Compound, Space group, Method, Remark, Excess enthalpy over a mechanical mixture of Pc Zn2SnGeN4 and Pc Zn2SnSiN4 [meV/atom]
ordered ZnSn0.5Si0.25Ge0.25N2, #1, rVV10, doubtful: it includes the strain energy of another functional's geometry, 2.262